Calculated properties

| compound | symmetry | case | functional | remark | result | experiment |
|---|---|---|---|---|---|---|
| NbCaN2 | R-3m, no. 166 | - | GGA-PBEsol | - | rise of pressure for each kelvin at fixed volume and 300 K by PBEsol 6.35 MPa/K | - |
| Cd2LaLi | Fm-3m, no. 225 | - | r²SCAN | - | magnetic moment 0.00 μB/atom | - |
| BaK3SbTe | P-6m2, no. 187 | - | r²SCAN | - | formation energy -1.08 eV/atom | - |
| Cd2PI | I-42d | - | r²SCAN+rVV10 | - | magnetic moment 0.00 μB/atom | - |
| Ir4GaGe3 | Pm | - | r²SCAN | - | magnetic moment 0.00 μB/atom | - |
| antifluorite K2O | Fm-3m | - | r²SCAN+rVV10 | - | density 2.48 g/cm³; energy above competing phases -214 meV/atom; cohesive energy 2.78 eV/atom | density = 2.32 g/cm³ (CaF2 type), cohesive energy = 789 kJ/mol (atomization enthalpy from thermochemical formation enthalpies) |
| LiBiTi2O6 | R3 | - | HSE | - | volume 11.4 Å³/atom | - |
| Zn5Pt4Ge3 | P-42m, no. 111 | - | r²SCAN | - | formation energy -0.41 eV/atom | - |
| ordered LiI0.4Br0.6 | I4/mmm, no. 139 | - | r²SCAN | - | computed band gap 4.92 eV | - |
| NaOH·H2O | Pc, no. 7 | - | rev-vdW-DF2 | - | density 1.57 g/cm³ | NaOH(H2O)1 (orthorhombic, Pbca): density = 1.72 g/cm³ |
| Al2CaSe4 | Cccm, no. 66 | - | r²SCAN with independent particles and G0W0's gap, where absorption reaches 1 per μm | by direct transitions alone, 0.24 eV above the indirect gap | photon energy at which absorption reaches 1 per μm 4.78 eV | - |
| PtK2Te2 | Immm, no. 71 | - | DD-r²SCANH with spin-orbit coupling | - | excess of the least direct gap over the band gap by DD-r2SCANH 0.59 eV | - |
| tetragonal RhTi | - | - | GGA-PBE | - | formation energy -0.74 eV/atom | RhTi (phase not stated): formation enthalpy = -143 kJ/mol (calorimetry at 1400 K, high-temperature mixing calorimetry) |
| AuLi3S2 | Ibam, no. 72 | - | HSE | - | computed band gap 2.75 eV | - |
| delafossite RhCuO2 | - | temperature: 300 | Boltzmann equation in PET-MAD, on a structure that the potential relaxed and DFT didn't | - | mean lattice thermal conductivity at 300 K by the Boltzmann equation in a learned potential 48.58 W/(m K); lattice thermal conductivity in its best direction at 300 K by the Boltzmann equation in a learned potential 48.77 W/(m K); lattice thermal conductivity in its worst direction at 300 K by the Boltzmann equation in a learned potential 48.2 W/(m K); ratio of the best direction's lattice thermal conductivity to the worst's at 300 K by the Boltzmann equation in a learned potential 1.01; mean lattice thermal conductivity with one isotope of each element at 300 K by the Boltzmann equation in a learned potential 49.52 W/(m K); mean width of the phonons, as a share of their frequency, at 300 K by the Boltzmann equation in a learned potential 2.1 % | - |
| UO2(SO4) | I-43d | - | r²SCAN | - | formation energy -2.31 eV/atom | UO2(SO4) (phase not stated): formation enthalpy = -1845.1 kJ/mol, or -2.3904 eV/atom (298.15 K) |
| AlGe2HTe | P3m1, no. 156 | - | r²SCAN+rVV10 | - | computed band gap 1.36 eV | - |
| PdSrAs | P6_3/mmc, no. 194 | - | r²SCAN | - | formation energy -1.07 eV/atom | - |
| δ-GaSe | - | - | r²SCAN+D4 | - | density 5.00 g/cm³; energy above competing phases -92 meV/atom | GaSe (hexagonal, layered): density = 5.03 g/cm³ |
| Li3Ge | R3m | - | r²SCAN | - | share of sunlight that a flat surface absorbs 52 %; plasmonic quality −ε1/ε2 at 555 nm 0.23; reflectance at 555 nm 36 %; transmittance of daylight through a film 10 nm thick 46 %; contrast of the reflectance between polarisations at 555 nm 34 points; ratio of the second-greatest to the greatest of the three principal plasma energies 1 | - |
| RbScS2O8 | P-3, no. 147 | - | r²SCAN, of the electrons alone, at long wavelengths | - | refractive index 1.591; birefringence 0.034 | RbScS2O8 (phase not stated): refractive index = 1.553 (single crystal, at 589 nm, greatest principal value) |
| Al3Pt17Tm4 | P4/mmm, no. 123 | element: Al | r²SCAN | - | mean screening shift of Al 2p3/2 0.54 eV | - |
| Be2PtNi | Fm-3m, no. 225 | - | r²SCAN | - | resistivity at 300 K of a square wire 8 nm wide in r2SCAN 22.2 μΩ cm | - |
| Cd(NO3)Cl | Pna21 | - | r²SCAN+rVV10 | - | formation energy -0.80 eV/atom | - |